Calculated properties

At the rev-vdW-DF2 level, CCHCHCCCH₂CH₂CO/Ir(211) shows a minimum bond length from adsorbed-species carbon to surface iridium of 1.97 angstrom, a minimum bond length from adsorbed-species oxygen to surface iridium of 2.10 angstrom, a largest C-C bond length inside the adsorbate of 1.53 angstrom and a length of the C–O bond in the adsorbed state of 1.27 angstrom.